1. ScZrCdZn in P4mm: r2SCAN ρλ perpendicular to the c-axis 16.82 10⁻¹⁶ Ω m², ρ0λ along c 22.18 10⁻¹⁶ Ω m²
2. HfLuSbO6 in P312, No. 149: r2SCAN+D3(BJ) formation enthalpy -3.0 eV/atom
3. montroydite (HgO) in Pnma, +2.25% shear strain between [100] and [001]: vdW-DF-cx (remark: doubtful: it relaxed to a cell whose proportions differ from the given one's by over 8%) strain-induced change in total energy 0.553 meV per atom, shear stress component 0.537 GPa
4. Y-Ru-Co compound Y2RuCo3 in R-3m, No. 166: PBEsol lowest zone-center optical phonon frequency (negative if imaginary) 88.80 cm^-1
5. RbAgPbF6 in P312: r2SCAN (remark: without LO-TO splitting) highest optical phonon frequency at Γ 492 cm^-1
6. Ti-Cu-Ru-Rh compound Ti8CuRuRh2 in I4/mmm, No. 139: PBEsol formation enthalpy -0.5 eV/atom
7. Rb2Mg2PBi in P4mm, No. 99, lattice parameters set to K2Mg2PBi values: HSE06 calculated smallest valence-to-conduction band gap at the same k-point 1.589 eV
8. Ba-Rh compound Ba2Rh in P-3m1, No. 164: SOGGA formation enthalpy 0.0 eV/atom
9. Cd3MgSTe3 in Amm2, No. 38, lattice parameters set to MgZn3STe3 values: HSE06 calculated bandgap 1.8 eV
10. B2AsN in P-4m2, No. 115: HSE06 a-axis length 2.971 Å, c lattice constant 4.266 Å, crystallographic density Dx 4.875 g/cc, mean distance to the closest neighbouring atom 1.772 Å, minimum first-shell coordination distance d_min of B 1.705 Å, maximum first-shell bond length around boron 1.705 Å
11. Hf-Pd compound HfPd3 in Pm-3m, No. 221: HSEsol electronic density of states near the Fermi level (within about 0.2 eV) 0.105 states/eV per atom
12. Cd4K2Cs2AsP3 in Cm, No. 8, pressurized to 0.5 GPa: TASK calculated bandgap 1.3 eV